First-principles data

Q: What does r²SCAN+rVV10 give for HfO$_2$:Sr (Pca2₁, 3.12% cation-site substitution, 1.56% of O sites vacant for charge balance) (ε = +1% (biaxial), (111) film, Hf$_{31}$SrO$_{63}$ SQS supercell, uniform P reversal, oxygen moving across the cation planes via a Pbcm structure) (remark: not checked against measurements)?
A: The switching barrier is 165.4 meV per formula unit, the energy of the reversed state relative to the start, with the dopants left in place is 0.1 meV per formula unit, the spontaneous polarization (half the charge switched along c) is 67.4 μC/cm² and the spontaneous polarization (normal to the film) is 38.8 μC/cm².

Q: What does r2SCAN give for Mo self-diffusion along the Σ3 (112)[1-10] symmetric tilt grain boundary in bcc Mo (remark: this method missed its lab check; may depend on the cell's width)?
A: The migration barrier of the Mo self-interstitial (along [1-10]) is 1.19 eV.

Q: What does RPBE//rev-vdW-DF2 give for the reaction NiCp2(g) + 3 SiH2Cl2(g) → NiSi(s) + 2 SiCl2(g) + 5 C2H2(g) + 2 H2(g) + 2 HCl(g) (remark: this method missed its lab check, putting depositions too far uphill)?
A: The electronic reaction energy is 11.90 eV, the reaction free energy with each gas at 1 bar (200 °C) is 6.22 eV, the reaction free energy with each gas at 1 bar (300 °C) is 5.16 eV and the reaction free energy with each gas at 1 bar (400 °C) is 4.10 eV.

Task: estimate the rev-vdW-DF2//r²SCAN+rVV10 result for the reaction Cl* + H* → HCl(g) (recombinative desorption) at the two atoms of one dimer (Si-Cl and Ge-H) on Si(001)-(2×1) with no spectator adsorbates around the reaction site (surface cell area 2.36 nm²) (remark: r2SCAN+rVV10 missed its lab check on barriers; a lower path may exist; no saddle was found).
Answer: activation barrier 2.16 eV

Task: estimate the rev-vdW-DF2 result for RuO adsorbed on Ru/Si-terminated CsCl-type RuSi(110).
Answer: net Bader charge on the adsorbate -0.42 e, work function change on adsorption (one adsorbate per 0.97 nm²) 0.62 eV and highest harmonic wavenumber of the adsorbate 902 cm-1

Q: What does r2SCAN give for an In atom (bonded to 6 O; 3.34 Å from the defect) at an O vacancy holding two H (charge 0; as two H on metals; the missing O was bonded to 4 In; nearest metals In at 2.3 Å, In at 2.6 Å, In at 2.6 Å, In at 2.8 Å and Zn at 3.0 Å) in amorphous In-Zn-O with In:Zn = 1:2 (remark: not checked against measurements; a learned potential made the glass; with the core hole its sign may differ)?
A: The initial-state In 1s binding-energy shift (relative to its element's mean in the defect-free film) is -0.01 eV and the initial-state In 1s binding-energy shift (relative to the same atom without the defect) is -0.04 eV.

Q: What does PBEsol ΔSCF on r²SCAN+rVV10 geometries give for a surface Al atom (bonded to 3 O, and to Cl of the adsorbate; 0.4 Å above the adsorbate-free surface's top heavy atom) beside reacted BCl3 (split into BCl2 (on Al and O) and Cl (on Al)) on Al$_2$O$_3$(0001) (α phase, clean surface) (surface coverage 0.73 nm⁻²) (remark: its lab check passed, but had no case like this; its calibration, in a metal, may not carry over; other products may be lower)?
A: The core-level Al 2p3/2 binding energy (from the vacuum level of the adsorbate-free surface, calibrated to one measured line) is 79.29 eV.

Task: estimate the ωB97X-D3(BJ) result for gaseous SnH2(AsH3)⁺ (doublet, cation of: (arsine)dihydridotin).
Answer: Sn-H distance (center to ligand) 1.699 Å, Sn-As distance 2.653 Å, As-Sn-H angle 100 degrees and H-Sn-H angle 117 degrees

Q: What does B3LYP-D4/C-PCM give for the first transition state in the aqueous cleavage of the Zn-O bond of Zn(OH)(H2O)2-OSn(OH)3 (a cluster model of an oxide of In, Ga, Zn or Sn, such as IGZO or ITO) by H3PO4 (3 further explicit waters, etchant at 1 mol/L, a path on which the metal first binds the new group; at this point: Zn-O forms)?
A: The Zn-O distance (bond to the leaving group) is 1.998 Å, the magnitude of the imaginary frequency is 80 cm-1, the Zn-O distance (forming bond) is 2.664 Å and the angle between the forming bond and the bond to the leaving group is 68 degrees.

Q: What does scalar-relativistic Hartree-Fock give for a single gas-phase pair of neutral Na and Sn atoms (zero of energy at infinitely separated atoms, lowest electronic state obtained) (remark: not checked against measurements; the basis may hold a barely bound electron too tightly)?
A: The interaction energy (0.2 Å apart) is 9937.6 eV.

Task: estimate the LC-ωPBE-D3(BJ)/SMD//B3LYP-D4 result for the aqueous oxidation of the Si-Si bond of Si(OSiH3)(SiH3)(OH)-SiH3 (a cluster model of silicon with oxygen) by H2O2 (microsolvated by 3 additional H2O, c(etchant) = 1 mol/L, oxidation in multiple steps) (remark: this method missed its lab check; the change with temperature is unreliable).
Answer: log10 of the Eyring rate per bond in s⁻¹ (80 °C, 1 mol/L of etchant) -5.8

Task: estimate the scalar-relativistic r²SCAN result for a single gas-phase pair of neutral He and Nb atoms (most stable electronic state found).
Answer: highest occupied orbital energy (2.2 Å apart) -3.52 eV

Task: estimate the PBEsol on r²SCAN+rVV10 geometries result for a free-standing (111) film of 5 cation layers cut from polar orthorhombic (Pca21) Hf0.5Zr0.5O2 (polar axis c, Hf and Zr in alternate planes, with 1 HF taken up on each face per 45 Å² cell) (remark: not checked against measurements; includes the effect of the field from its faces' net charge).
Answer: excess energy per surface area (mean of both faces, relative to the crystal and free HF at 0 K) 0.619 J/m², energy relative to the bulk monoclinic (P21/c) phase and free HF at 0 K 230.5 meV per cation and energy change from the bare film (per HF taken up, negative if favorable) -2.072 eV

Task: estimate the r2SCAN result for the γ-line for a rigid shift of 1/3[2$\bar{1}$$\bar{1}$0] on the (0001) plane of hexagonal SiC (P6$_3$mc) (4H stacking, shuffle-type plane, 10×10²⁰ valence-band holes per cubic centimetre).
Answer: slip vector length 3.078 Å

Q: What does PBEsol on HSE06 geometries give for Si on N's site next to a vacancy of N in beta-Si3N4 (P63/m) (charge +1, spin 1/2, on the N site with 3 Si at a mean 1.73 Å and the N site with 3 Si at a mean 1.74 Å, about C1 symmetry, nucleus: Si with 3 N at 1.73 Å, with the most spin) (remark: the isotropic part lacks core polarization)?
A: The isotropic ²⁹Si hyperfine coupling a is -401 MHz and the axial ²⁹Si hyperfine coupling b (A∥ = a + 2b) is -30.7 MHz.

Q: What does PBEsol on HSE06 geometries give for the mean line of the regular O atoms inside the amorphous La2O3 in a stack of a-La$_2$O$_3$ on a-SiO$_2$ (remark: one small model of the interface)?
A: The standard deviation over atoms of the initial-state O 1s shift is 0.16 eV.

Q: What does PBEsol give for wz-GaN:Ca,Si with 16.7% Ca and 16.7% Si as percentages of all cation sites (zero external stress, random alloy modelled by one Ga$_{32}$Ca$_8$Si$_8$N$_{48}$ SQS) (remark: not checked against measurements)?
A: The longitudinal sound speed along c at open circuit is 7.42 km/s.

Task: estimate the r²SCAN+rVV10 result for the reaction Si-C + NH3 → Si-NH2 + H-C of one molecule with one Si-C bond in amorphous silicon oxycarbide with 9% C and no H (modelled as Si42C10O64) (at the bond with the lowest transition state found) (remark: barely checked against measurements; the glass is a bond-switching model; probably about 0.2 eV too low, to judge by coupled cluster on molecules).
Answer: activation barrier (from the molecule's lowest state beside the bond) 0.97 eV

Task: estimate the LAK ΔSCF on r²SCAN geometries result for an In atom (neighbours O at 2.04, 2.16, 2.24, 2.28 and 2.39 Å; nearest metal Zn at 3.24 Å; 3.01 Å from the defect) at interstitial H (charge +1; as a hydroxyl; nearest metals Ga at 2.6 Å, In at 2.6 Å, Ga at 2.7 Å, In at 2.8 Å and In at 3.0 Å) in In-Ga-Zn oxide (amorphous, 2:3:1 metal atomic ratio) (remark: not checked against measurements; a learned potential made the glass; without the cell's charged background, about 0.2 eV higher per unit of positive charge).
Answer: core-level In 3d binding-energy shift (relative to its element's mean in the defect-free film) 0.70 eV

Q: What does r2SCAN give for an O atom (bonded to 4 In; 2.83 Å from the defect) (the higher in coupling of 2 such) at an O vacancy holding one H (charge +1; as H on metal; the missing O was bonded to 4 In; nearest metals In at 1.9 Å, In at 2.2 Å, In at 2.3 Å, In at 2.5 Å and In at 3.7 Å) in amorphous In2O3 (remark: such values missed their lab check; a learned potential made the glass; the sign means little, as η is near 1)?
A: The quadrupole coupling C_Q of ¹⁷O is 2.77 MHz and the field-gradient asymmetry η is 0.93.

Task: estimate the scalar-relativistic ωB97M-V result for a single gas-phase pair of neutral Ti and Tl atoms (lowest electronic state obtained, classical binary collision, repulsive part of the potential only, energy in the centre-of-mass frame) (remark: not checked against measurements).
Answer: momentum-transfer cross section (at 100 eV) 4.82 Å², momentum-transfer cross section (at 300 eV) 2.95 Å², momentum-transfer cross section (at 1000 eV) 1.61 Å² and momentum-transfer cross section (at 3000 eV) 0.861 Å²

Task: estimate the ωB97M-V/C-PCM//B3LYP-D4 result for the aqueous cleavage of the Ge-H bond of Ge(GeH3)F2-H (a cluster model of germanium) by HF (3 further explicit waters, etchant at 1 mol/L, associative path) (remark: this method missed its lab check; the change with temperature is unreliable; ωB97M-V's barriers for Ge and SiGe are far above those from measured etch rates).
Answer: log10 of the Eyring rate per bond in s⁻¹ (80 °C, 1 mol/L of etchant) -6.0

Task: estimate the rev-vdW-DF2 result for Ge in place of one Rh atom in the top plane of the Rh(100) surface.
Answer: height of Ge above the clean surface's top atoms 0.07 Å, displacement of Ge from the lattice site 0.07 Å, distance from Ge to the nearest Rh 2.69 Å, Bader charge of Ge 0.33 e and largest displacement of a host atom 0.02 Å

Q: What does r²SCAN-D4 on a saddle from the learned potential OrbMol-v2 give for the formation of Nb(N(CH$_3$)$_2$)F$_4$ and SiH$_3$F from NbF$_5$ and SiH$_3$N(CH$_3$)$_2$ by gas-phase ligand exchange (remark: not checked against measurements; DFT didn't confirm this saddle)?
A: The transition-state electronic energy relative to the separated reactants (singlet path) is -24.3 kJ/mol.

Q: What does HSE06 ΔSCF give for an O atom (bonded to 1 H at 0.97 Å, 1 Si at 1.71 Å and 1 Hf at 2.17 Å; bonded to the added H; 1.4 Å into the amorphous SiO2 from the SiO2/HfO2 interface nearest the channel's lower face) at interstitial H (charge +1; 1.5 Å into the amorphous SiO2 from the SiO2/HfO2 interface nearest the channel's lower face) in a stack of HfO2/SiO2 on Si(110) (remark: atoms' shifts narrowly missed their lab check; one small model of the interface)?
A: The core-level O 1s binding-energy shift (relative to the same atom without the defect) is 3.84 eV.

Task: estimate the ωB97M-V/SMD//B3LYP-D4 result for the SiF$_3$-N(SiH$_3$)$_2$ cluster model of silicon nitride at the third transition state of H$_2$SO$_4$-mediated Si–N bond hydrolysis in water (3 further explicit waters, etchant at 1 mol/L, its parts already together, associative path; at this point: Si-O forms).
Answer: Si-N Wiberg bond order (bond to the leaving group) 0.46, intrinsic atomic orbital charge on the central Si 1.99 e, intrinsic atomic orbital charge on the leaving N -1.09 e and Si-O Wiberg bond order (forming bond) 0.05

Task: estimate the LAK on r²SCAN geometries result for an O atom (bonded to 2 Ga and 1 Zn; 3.38 Å from the defect) at an O vacancy holding two H (charge +2; as one H on metal and a hydroxyl; the missing O was bonded to 2 In and 1 Zn; nearest metals In at 2.0 Å, Zn at 2.5 Å, Zn at 2.8 Å, Zn at 3.7 Å and Ga at 4.0 Å) in InGaZnO$_4$ in a low-density amorphous state at 4.75 g/cm³ (remark: such values missed their lab check; a learned potential made the glass; includes a lasting rearrangement of the glass).
Answer: quadrupole coupling C_Q of ¹⁷O 3.94 MHz

Q: What does PBEsol give for wurtzite BeO with 41.7% Mg on the cation sublattice (zero external stress, random alloy modelled by one Be$_{28}$Mg$_{20}$O$_{48}$ SQS) (remark: not checked against measurements)?
A: The electromechanical coupling kt² is 17.5 %.

Q: What does PBE0-D3(BJ)/SMD//B3LYP-D4 with no outer waters give for the aqueous conversion of [PbF(H2O)3]⁺ (distorted seesaw, singlet) to [PbF(H2O)2]⁺ (trigonal pyramidal, singlet) (stoichiometry completed with H₂O(l)) (remark: not checked against measurements)?
A: The standard Gibbs energy change at 25 °C is -0.8 kJ/mol.

Task: estimate the HSE06 on r²SCAN geometries result for an O atom (bonded to 3 Ga; to 1 In and 2 Ga without the defect; 3.93 Å from the defect) at an O vacancy (charge 0; the missing O was bonded to 3 In and 1 Ga; nearest metals In at 1.3 Å, Ga at 2.0 Å, In at 2.4 Å, In at 2.5 Å and Zn at 3.1 Å) in In-Ga-Zn oxide (amorphous, 1:2:1 metal atomic ratio) (remark: such values missed their lab check; a learned potential made the glass).
Answer: quadrupole coupling C_Q of ¹⁷O 5.61 MHz

Q: What does HSE06-D3(BJ)//r²SCAN+rVV10 give for the reaction Zn* + 2 F* + 2 Al(CH3)3(g) → Zn vacancy + Zn(CH3)2(g) + 2 AlF(CH3)2(g) at a top Zn atom (originally bonded to 4 F and 1 O) on surface-fluorinated wurtzite ZnO(10$\bar{1}$0), θ(F) = 11.9 nm⁻² (surface unit cell of 1.34 nm²) (remark: r2SCAN+rVV10 missed its lab check on which materials etch; the surface is metastable, as it has a lower form)?
A: The overall reaction energy per atom removed is 0.14 eV.

Task: estimate the r2SCAN result for an O atom (bonded to 3 In and 1 Zn; to 2 In and 1 Zn without the defect; 3.38 Å from the defect) at interstitial H (charge +1; as a hydroxyl; nearest metals In at 2.6 Å, Zn at 2.6 Å, In at 2.7 Å, In at 3.1 Å and In at 3.2 Å) in amorphous In-Zn-O with In:Zn = 2:1 (remark: not checked against measurements; a learned potential made the glass; includes a lasting rearrangement of the glass; without the cell's charged background, about 0.2 eV higher per unit of positive charge; with the core hole its sign may differ).
Answer: initial-state O 1s binding-energy shift (relative to its element's mean in the defect-free film) 0.14 eV and initial-state O 1s binding-energy shift (relative to the same atom without the defect) 0.30 eV